Computed values

Formula	Theory	Remark	Result
the gas-phase silylation TaI5 + SiHCl3 → Ta(SiCl3)I4 + HI	transition-state theory with Eckart tunneling on r²SCAN-D4//ωB97X-D3(BJ)	not checked against measurements	log10 of the rate constant in cm³ molecule⁻¹ s⁻¹ (100 °C, high-pressure limit) -32.2; log10 of the rate constant in cm³ molecule⁻¹ s⁻¹ (200 °C, high-pressure limit) -28.8; log10 of the rate constant in cm³ molecule⁻¹ s⁻¹ (300 °C, high-pressure limit) -26.5; log10 of the rate constant in cm³ molecule⁻¹ s⁻¹ (400 °C, high-pressure limit) -24.9
homogeneous gas reaction MoCl₄ + SiCl₃ → MoCl₃ + SiCl₄ (abstraction route)	transition-state theory with Eckart tunneling on PBE0-D3(BJ)//ωB97X-D3(BJ)	not checked against measurements; overstated, as the saddle lies below the reactants	log10 of the rate constant in cm³ molecule⁻¹ s⁻¹ (100 °C, high-pressure limit) -13.6; log10 of the rate constant in cm³ molecule⁻¹ s⁻¹ (200 °C, high-pressure limit) -14.0; log10 of the rate constant in cm³ molecule⁻¹ s⁻¹ (300 °C, high-pressure limit) -14.2; log10 of the rate constant in cm³ molecule⁻¹ s⁻¹ (400 °C, high-pressure limit) -14.4
gas-phase reaction of PtCl₂(CO) with H₂S giving the oxidative-addition product PtH(SH)Cl₂(CO)	transition-state theory with Eckart tunneling on r²SCAN-D4//ωB97X-D3(BJ)	the same calculation in ωB97M-V missed its lab check on rates; overstated, as the saddle lies below the reactants; may be far slower at low pressure; the pair may be trapped as a complex	log10 of the rate constant in cm³ molecule⁻¹ s⁻¹ (100 °C, high-pressure limit) -9.7; log10 of the rate constant in cm³ molecule⁻¹ s⁻¹ (200 °C, high-pressure limit) -10.2; log10 of the rate constant in cm³ molecule⁻¹ s⁻¹ (300 °C, high-pressure limit) -10.7; log10 of the rate constant in cm³ molecule⁻¹ s⁻¹ (400 °C, high-pressure limit) -11.1
gas-phase ligand exchange between RuCl₄ and SiH₂I₂ to form RuCl₃I and SiH₂ClI	transition-state theory with Eckart tunneling on ωB97M-V//ωB97X-D3(BJ)	not checked against measurements; a ground state's spin is unsure; part of the path wasn't followed, so the barrier may be higher	log10 of the rate constant in cm³ molecule⁻¹ s⁻¹ (100 °C, high-pressure limit) -25.1; log10 of the rate constant in cm³ molecule⁻¹ s⁻¹ (200 °C, high-pressure limit) -23.0; log10 of the rate constant in cm³ molecule⁻¹ s⁻¹ (300 °C, high-pressure limit) -21.5; log10 of the rate constant in cm³ molecule⁻¹ s⁻¹ (400 °C, high-pressure limit) -20.5
reaction of RuH(O)F₃ with H₂ to form RuH₂(O)F₂ and HF in the gas phase	transition-state theory with Eckart tunneling on r²SCAN-D4//ωB97X-D3(BJ)	the same calculation in ωB97M-V missed its lab check on rates; a species has a lower, rearranged form	log10 of the rate constant in cm³ molecule⁻¹ s⁻¹ (100 °C, high-pressure limit) -25.4; log10 of the rate constant in cm³ molecule⁻¹ s⁻¹ (200 °C, high-pressure limit) -22.6; log10 of the rate constant in cm³ molecule⁻¹ s⁻¹ (300 °C, high-pressure limit) -20.8; log10 of the rate constant in cm³ molecule⁻¹ s⁻¹ (400 °C, high-pressure limit) -19.4
reaction of MoI₄ with HCl to form MoClI₃ and HI in the gas phase	transition-state theory with Eckart tunneling on PW6B95-D3(BJ)//ωB97X-D3(BJ)	the same calculation in ωB97M-V missed its lab check on rates; part of the path wasn't followed, so the barrier may be higher	log10 of the rate constant in cm³ molecule⁻¹ s⁻¹ (100 °C, high-pressure limit) -19.4; log10 of the rate constant in cm³ molecule⁻¹ s⁻¹ (200 °C, high-pressure limit) -18.0; log10 of the rate constant in cm³ molecule⁻¹ s⁻¹ (300 °C, high-pressure limit) -17.0; log10 of the rate constant in cm³ molecule⁻¹ s⁻¹ (400 °C, high-pressure limit) -16.3
gas-phase reaction of MoI₄ with H₂ giving the oxidative-addition product MoH₂I₄	transition-state theory with Eckart tunneling on CCSD(T)//ωB97X-D3(BJ)	the same calculation in ωB97M-V missed its lab check on rates; in ωB97M-V at 300 °C it's limited by the product's own Gibbs energy, so only an upper bound; needs a change of spin, so may be far slower; may be far slower at low pressure; a path in another spin may be far faster; the path was sought to a higher form of the product, so it may be slower; its basis overbinds saddles with such heavy atoms, so the barrier is probably too low	log10 of the rate constant in cm³ molecule⁻¹ s⁻¹ (100 °C, singlet path, high-pressure limit) -25.0; log10 of the rate constant in cm³ molecule⁻¹ s⁻¹ (200 °C, singlet path, high-pressure limit) -22.2; log10 of the rate constant in cm³ molecule⁻¹ s⁻¹ (300 °C, singlet path, high-pressure limit) -20.4; log10 of the rate constant in cm³ molecule⁻¹ s⁻¹ (400 °C, singlet path, high-pressure limit) -19.1
the gas-phase ligand exchange MoO2I2 + Al(N(CH3)2)3 → MoO2(N(CH3)2)I + Al(N(CH3)2)2I	transition-state theory with Eckart tunneling on PW6B95-D3(BJ)//ωB97X-D3(BJ)	not checked against measurements; overstated, as the saddle lies below the reactants; the pair may be trapped as a complex	log10 of the rate constant in cm³ molecule⁻¹ s⁻¹ (100 °C, high-pressure limit) -10.7; log10 of the rate constant in cm³ molecule⁻¹ s⁻¹ (200 °C, high-pressure limit) -12.0; log10 of the rate constant in cm³ molecule⁻¹ s⁻¹ (300 °C, high-pressure limit) -12.8; log10 of the rate constant in cm³ molecule⁻¹ s⁻¹ (400 °C, high-pressure limit) -13.4
reaction of Sn(CH₃O)(CH₃)₃ with CH₃OH to form Sn(CH₃O)₂(CH₃)₂ and CH₄ in the gas phase	transition-state theory with Eckart tunneling on PBE0-D3(BJ)//ωB97X-D3(BJ)	the same calculation in ωB97M-V missed its lab check on rates	log10 of the rate constant in cm³ molecule⁻¹ s⁻¹ (100 °C, high-pressure limit) -29.7; log10 of the rate constant in cm³ molecule⁻¹ s⁻¹ (200 °C, high-pressure limit) -26.6; log10 of the rate constant in cm³ molecule⁻¹ s⁻¹ (300 °C, high-pressure limit) -24.5; log10 of the rate constant in cm³ molecule⁻¹ s⁻¹ (400 °C, high-pressure limit) -23.0
reaction of Ta(CH₃O)₃(OH)₂ with H₂O to form Ta(CH₃O)₂(OH)₃ and CH₃OH in the gas phase	transition-state theory with Eckart tunneling on PBE0-D3(BJ)//ωB97X-D3(BJ)	the same calculation in ωB97M-V missed its lab check on rates; overstated, as the saddle lies below the reactants	log10 of the rate constant in cm³ molecule⁻¹ s⁻¹ (100 °C, high-pressure limit) -13.3; log10 of the rate constant in cm³ molecule⁻¹ s⁻¹ (200 °C, high-pressure limit) -13.5; log10 of the rate constant in cm³ molecule⁻¹ s⁻¹ (300 °C, high-pressure limit) -13.6; log10 of the rate constant in cm³ molecule⁻¹ s⁻¹ (400 °C, high-pressure limit) -13.6
homogeneous gas reaction SiH(CH₃)₃ + NH₂ → Si(CH₃)₃ + NH₃ (abstraction route)	transition-state theory with Eckart tunneling on PW6B95-D3(BJ)//ωB97X-D3(BJ)	-	log10 of the rate constant in cm³ molecule⁻¹ s⁻¹ (100 °C, high-pressure limit) -13.1; log10 of the rate constant in cm³ molecule⁻¹ s⁻¹ (200 °C, high-pressure limit) -12.9; log10 of the rate constant in cm³ molecule⁻¹ s⁻¹ (300 °C, high-pressure limit) -12.7; log10 of the rate constant in cm³ molecule⁻¹ s⁻¹ (400 °C, high-pressure limit) -12.5
the gas-phase protolysis SiH(CH3)3 + CH3C(O)OH → SiH(CH3)2(OC(CH3)(O)) + CH4	transition-state theory with Eckart tunneling on r²SCAN-D4//ωB97X-D3(BJ)	the same calculation in ωB97M-V missed its lab check on rates	log10 of the rate constant in cm³ molecule⁻¹ s⁻¹ (100 °C, high-pressure limit) -34.1; log10 of the rate constant in cm³ molecule⁻¹ s⁻¹ (200 °C, high-pressure limit) -30.1; log10 of the rate constant in cm³ molecule⁻¹ s⁻¹ (300 °C, high-pressure limit) -27.5; log10 of the rate constant in cm³ molecule⁻¹ s⁻¹ (400 °C, high-pressure limit) -25.7